Within DFT-PBEsol, LiHfZr₂ (Pmm2) (at 6 GPa) is found to have a longest distance from Hf to its first shell of neighbours of 3.117 Å and a change in volume of -7.084 %.
Ti₂GaAl (P4/mmm) (+1.5% biaxial strain in the (001) plane) was studied in MACE-MPA-0 (machine-learned potential), where its lowest optical phonon at the zone centre (negative if imaginary) equals 143.8 cm⁻¹.